DFT results

compound  symmetry  case  theory  result
MoCu$_{2}$O$_{4}$  #15  -  r2SCAN meta-GGA  calculated smallest direct gap 1.101 eV
BiScPb$_{2}$O$_{6}$  #148  -0.75% uniaxial deformation along [0001]  HSE06 hybrid DFT  calculated smallest direct gap 2.846 eV; energy relative to the unstrained cell 0.387 meV/atom; uniaxial stress, positive in tension -1.187 GPa
Sn3Si3N8  C2  +1.5% uniaxial strain along [001]  evGW0@r2SCAN  calculated smallest direct gap 3.139 eV
ordered BeCl$_{1.5}$I$_{0.5}$  #8  -  GLLB-SC  calculated smallest direct gap 9.125 eV